the reaction NH2N* → NH2* + N* on Mo(111) by harmonic transition-state theory on r2SCAN+rVV10//rev-vdW-DF2 (remark: the same calculation in rev-vdW-DF2 missed its lab check on barriers; a lower minimum than the products' lies just after the saddle) => log10 of the backward rate constant in s⁻¹ (300 °C, per site at unit coverages) -9.4
cyclo[CH(SiH<sub>3</sub>)CHCHCHCH]* → cyclo[CH(SiH<sub>2</sub>)CHCHCHCH]* + H* on C54-type TiSi<sub>2</sub>(111) with Si termination by harmonic transition-state theory on RPBE//rev-vdW-DF2 => log10 of the backward rate constant in s⁻¹ (300 °C, per site at unit coverages) 8.9, log10 of the reaction probability per collision from the gas (300 °C) -9.4